First-principles data

compound	system	theory	remark	back-bond strength as mean ICOHP before modification, Si–Si bonds that stay intact at surface Si bonding to 1 added F [eV]	bond-averaged ICOHP for intact back bonds from surface Si with 1 added F to neighboring Si, after modification [eV]
Si(111):H, one H on each top Si atom, after substituting F for 0.9 H per nm²	1.15 nm² supercell	r2SCAN+rVV10	from a provisional projection	-5.55	-5.70